First-principles data

formula; symmetry; system; functional; remark; result
orthorhombic SnSi3O8; Cmmm; -; hybrid DFT (HSE06); -; "calculated widest gap near the Fermi level 5.477 eV; calculated gap between filled and empty levels 5.477 eV"
cubic Ca6SnGeO2; Fm-3m; neutral calcium vacancy, 30-atom cell; DFT-PBEsol; -; "mean outward shift of the defect site's first shell of neighbours 0.131 Å; largest shift of a host atom 0.250 Å"
trigonal Zn2SSe; P3m1; gallium on the zinc site (next to 3 S and 1 Se), 1 in 18; DFT-PBEsol; -; "calculated widest gap near the Fermi level 1.053 eV; calculated gap between filled and empty levels 0.000 eV"
RuCuAl4; I422; neutral Ru-on-Cu antisite, 24-atom cell, from the pure elements; DFT-PBE; doubtful: it includes the strain energy of another functional's geometry; formation energy -0.10 eV
germanium diiodide; -; 2D sheet; hybrid DFT (HSE06); -; ionization potential 6.22 eV
rhombohedral Si2CGe(11-20); R3m; 3.6 Å film; PW91; -; calculated band gap 0.84 eV
rhombohedral InGa2AlO6; R3; tin on the gallium site (site 2 of 2), 1 in 8; DFT-PBE; doubtful; substitution energy 2.34 eV
rhombohedral Y2TeO6(10-11); R-3; 19.5 Å film; HSE06@PBE; -; electron affinity 2.61 eV